{"compound": "TeS7", "space_group": "P21", "system": "carriers: holes", "method": "DFT-HSE06", "hole mass in HSE06, in the lightest direction [mₑ]": 0.58, "hole mass in HSE06, in the heaviest direction [mₑ]": 10.99, "assured density-of-states mass of the holes in HSE06 [mₑ]": 2.58, "complexity factor of the holes in HSE06": 2.3, "assured complexity factor of the holes in HSE06": 2.3, "least vertical distance from the holes' band to the next, near its edge, in HSE06 [eV]": 0.01}